Formula & Space group & System & Method & Lowest ω_opt(Γ) (< 0 if imaginary) [cm-1] \\
\hline
CoB & Pnma & -0.8% biaxial strain in the (001) plane & r²SCAN & 209.8 \\